DFT results

crystal	system	functional	remark	mean nearest-neighbour distance of antimony [Å]	Sb off-centering distance [Å]	avg. NN bond length of the replaced host atom (undoped) [Å]
3C-SiC:Sb (F-43m, 1.56% of Si sites, [Sb] = 7.6×10²⁰ cm⁻³)	ordered array of charge-neutral dopants, undoped r2SCAN cell parameters, dopant point group -43m	r2SCAN	not checked against measurements	2.060	0.00	1.887